Simulation summary

Formula  Space group  Method  Result
monoclinic C2H4Li2N2O6S  P2_1/c, No. 14  r²SCAN+rVV10  mean Bader charge (Li) 0.92 e; mean Bader charge (C) 1.52 e; mean Bader charge (O) -1.33 e; mean Bader charge (N) -1.50 e; mean Bader charge (H) 0.62 e; mean Bader charge (S) 3.63 e
La4MgAg5  P4/mmm  r²SCAN  absorption of a small sphere in water (400 to 700 nm) 27 μm²/μm³; absorption of a small sphere in water (700 to 1350 nm) 6.4 μm²/μm³